ReTeMoO9 in Amm2, no. 38, on the lattice of CrTeMoO9
functional: r²SCAN
calculated bandgap energy: 0.00 eV

Hf2Mo2CN in Cmmm, no. 65, +3% biaxial strain in the (010) plane
functional: GGA-PBE
calculated bandgap energy: 0.00 eV